Calculated properties

| Compound | Case | Functional | Remark | Result |
|---|---|---|---|---|
| an adlayer of CH3O on Si-terminated MnP-type RhSi(011) (axes b < a < c) | 1.58 nm² cell | RPBE//rev-vdW-DF2 | not checked against measurements; the surface itself rearranges | coverage-dependent average formation energy per adsorbate, θ = 6.3 nm⁻², relative to CH4, H2O and H2 in the gas phase 0.72 eV; coverage-dependent average formation energy per adsorbate, θ = 7.6 nm⁻², relative to CH4, H2O and H2 in the gas phase 0.95 eV; coverage-dependent average formation energy per adsorbate, θ = 8.8 nm⁻², relative to CH4, H2O and H2 in the gas phase 1.16 eV; coverage-dependent average formation energy per adsorbate, θ = 10.1 nm⁻², relative to CH4, H2O and H2 in the gas phase 1.36 eV |
| adlayer of EtCp on Al-terminated RuAl(100) | periodic surface cell of 1.61 square nanometres | optB88-vdW//rev-vdW-DF2 | not checked against measurements | E_form per adsorbate (mean, 5.6 nm⁻², reference states CH4(g), H2(g)) 6.64 eV |
| F adlayer on the mixed Hf/N-terminated HfN(100) surface | periodic surface cell of 1.03 square nanometres | rev-vdW-DF2 | not checked against measurements; the program warned about an electronic state | integral formation energy per adsorbate at 1.0 nm⁻², referred to gaseous F2 -5.14 eV; integral formation energy per adsorbate at 3.9 nm⁻², referred to gaseous F2 -5.10 eV; integral formation energy per adsorbate at 5.8 nm⁻², referred to gaseous F2 -5.00 eV; integral formation energy per adsorbate at 7.8 nm⁻², referred to gaseous F2 -4.93 eV; integral formation energy per adsorbate at 9.7 nm⁻², referred to gaseous F2 -4.87 eV; integral formation energy per adsorbate at 11.7 nm⁻², referred to gaseous F2 -4.69 eV |
| N(CH3)2(ads) layer on MoSi2(110) (tetragonal phase, Mo/Si-term.) | periodic surface cell of 1.25 square nanometres | RPBE//rev-vdW-DF2 | not checked against measurements | coverage-dependent average formation energy per adsorbate, θ = 0.8 nm⁻², relative to CH4, NH3 and H2 in the gas phase 2.19 eV; coverage-dependent average formation energy per adsorbate, θ = 1.6 nm⁻², relative to CH4, NH3 and H2 in the gas phase 2.35 eV; coverage-dependent average formation energy per adsorbate, θ = 2.4 nm⁻², relative to CH4, NH3 and H2 in the gas phase 2.33 eV; coverage-dependent average formation energy per adsorbate, θ = 3.2 nm⁻², relative to CH4, NH3 and H2 in the gas phase 2.35 eV; coverage-dependent average formation energy per adsorbate, θ = 4.0 nm⁻², relative to CH4, NH3 and H2 in the gas phase 2.60 eV; coverage-dependent average formation energy per adsorbate, θ = 4.8 nm⁻², relative to CH4, NH3 and H2 in the gas phase 2.79 eV |
| Al(CH3) adsorbed on Mo(111) | periodic surface cell of 1.2 square nanometres | RPBE//rev-vdW-DF2 | not checked against measurements | E_f per adsorbate at 10.0 nm⁻² (average, referenced to Al(s), CH4(g) and H2(g)) -0.12 eV; E_f per adsorbate at 10.8 nm⁻² (average, referenced to Al(s), CH4(g) and H2(g)) 0.03 eV |
| layer of adsorbed SiH on Si-terminated TiSi(210) (lattice parameters b < c < a) | periodic surface cell of 0.97 square nanometres | rev-vdW-DF2 | not checked against measurements | E_form per adsorbate (mean, 1.0 nm⁻², reference states SiH4(g), H2(g)) -0.16 eV; E_form per adsorbate (mean, 4.1 nm⁻², reference states SiH4(g), H2(g)) -0.47 eV; E_form per adsorbate (mean, 6.2 nm⁻², reference states SiH4(g), H2(g)) -0.47 eV; E_form per adsorbate (mean, 8.2 nm⁻², reference states SiH4(g), H2(g)) -0.46 eV; E_form per adsorbate (mean, 10.3 nm⁻², reference states SiH4(g), H2(g)) -0.45 eV; E_form per adsorbate (mean, 12.3 nm⁻², reference states SiH4(g), H2(g)) -0.40 eV |
| Cp adlayer on silicon-terminated NbSi2(10-12) | periodic surface cell of 1.53 square nanometres | optB88-vdW//rev-vdW-DF2 | not checked against measurements | E_form per adsorbate (mean, 4.6 nm⁻², reference states CH4(g), H2(g)) 5.57 eV |
| F adlayer on the Cu(111) surface | periodic surface cell of 0.9 square nanometres | r²SCAN+rVV10//rev-vdW-DF2 | - | integral formation energy per adsorbate at 1.1 nm⁻², referred to gaseous F2 -3.27 eV; integral formation energy per adsorbate at 4.4 nm⁻², referred to gaseous F2 -3.23 eV; integral formation energy per adsorbate at 6.7 nm⁻², referred to gaseous F2 -3.20 eV; integral formation energy per adsorbate at 8.9 nm⁻², referred to gaseous F2 -3.14 eV; integral formation energy per adsorbate at 11.1 nm⁻², referred to gaseous F2 -3.04 eV; integral formation energy per adsorbate at 13.3 nm⁻², referred to gaseous F2 -2.89 eV |
| CH overlayer on CoSi2(110) with both Co and Si exposed | periodic surface cell of 1.21 square nanometres | optB88-vdW//rev-vdW-DF2 | not checked against measurements; the surface itself rearranges; lies above a mixture of thinner and denser layers in rev-vdW-DF2 | E_form per adsorbate (mean, 7.4 nm⁻², reference states CH4(g), H2(g)) 1.35 eV |
| overlayer of CHC on Si-terminated C49-TiSi2(021) (a < c < b setting) | periodic surface cell of 1.36 square nanometres | RPBE//rev-vdW-DF2 | not checked against measurements; the surface itself rearranges | E_form per adsorbate (mean, 5.2 nm⁻², reference states CH4(g), H2(g)) 3.38 eV; E_form per adsorbate (mean, 7.4 nm⁻², reference states CH4(g), H2(g)) 3.59 eV; E_form per adsorbate (mean, 8.1 nm⁻², reference states CH4(g), H2(g)) 3.67 eV; E_form per adsorbate (mean, 8.8 nm⁻², reference states CH4(g), H2(g)) 3.72 eV; E_form per adsorbate (mean, 11.1 nm⁻², reference states CH4(g), H2(g)) 3.85 eV; E_form per adsorbate (mean, 14.7 nm⁻², reference states CH4(g), H2(g)) 4.28 eV |
| an adlayer of atomic F on Si-terminated ZrSi2(021) (axes c < a < b) | 0.92 nm² cell | RPBE//rev-vdW-DF2 | not checked against measurements; the surface itself rearranges; lies above a mixture of thinner and denser layers in rev-vdW-DF2 | integral formation energy per adsorbate at 8.7 nm⁻², referred to gaseous F2 -3.73 eV |
| overlayer of OH species on the ScSi(010) slab terminated by both Sc and Si atoms (bulk axes c < a < b) | periodic surface cell of 1.16 square nanometres | optB88-vdW//rev-vdW-DF2 | not checked against measurements; the surface itself rearranges | E_form per adsorbate (mean, 6.9 nm⁻², reference states H2O(g), H2(g)) -1.77 eV; E_form per adsorbate (mean, 8.6 nm⁻², reference states H2O(g), H2(g)) -1.75 eV; E_form per adsorbate (mean, 10.3 nm⁻², reference states H2O(g), H2(g)) -1.72 eV; E_form per adsorbate (mean, 12.0 nm⁻², reference states H2O(g), H2(g)) -1.65 eV; E_form per adsorbate (mean, 13.8 nm⁻², reference states H2O(g), H2(g)) -1.60 eV |
| C2H5 overlayer on RhAl(110) with both Al and Rh exposed | periodic surface cell of 1.01 square nanometres | RPBE//rev-vdW-DF2 | not checked against measurements | E_form per adsorbate (mean, 7.9 nm⁻², reference states CH4(g), H2(g)) 2.70 eV; E_form per adsorbate (mean, 8.9 nm⁻², reference states CH4(g), H2(g)) 2.97 eV |
| CH3C overlayer on Al3Sc(111) with both Al and Sc exposed | periodic surface cell of 1.16 square nanometres | rev-vdW-DF2 | not checked against measurements; the surface itself rearranges; at best metastable in rev-vdW-DF2 | E_form per adsorbate (mean, 10.3 nm⁻², reference states CH4(g), H2(g)) 2.35 eV |
| adlayer of atomic Cl on Ni-terminated δ-Ni2Si(100) (axes b < a < c) | periodic surface cell of 1.05 square nanometres | r²SCAN+rVV10//rev-vdW-DF2 | not checked against measurements; the surface itself rearranges; a forced packing, past saturation | integral formation energy per adsorbate at 13.4 nm⁻², referred to gaseous Cl2 -1.12 eV |
| an adlayer of atomic C on Ni(111) | 0.85 nm² cell | optB88-vdW//rev-vdW-DF2 | not checked against measurements; the surface itself rearranges; lies above a mixture of thinner and denser layers in rev-vdW-DF2 | E_form per adsorbate (mean, 7.1 nm⁻², reference states CH4(g), H2(g)) 1.64 eV |